DFT results

HSE06 ΔSCF on r2SCAN+rVV10 geometries run on dried amorphous SiO2, with strained, exposed Si and 1.4 free OH per nm², C atom (in C3H8N; bonded to 3 H and N; one of 2 alike) of reacted Hf(NEtMe)4 (split into C6H16HfN2 (on O and Si) and 2 × C3H8N (on Si)), coverage 0.69 per nm² (remark: not checked against measurements; one small patch, and a learned potential made the glass; the surface is metastable, as it has a lower form; other products may be lower) finished: C 1s CLS referenced to C bonded to 3 H and N in free Hf(NMeEt)4, average of 4 like atoms = 0.12 eV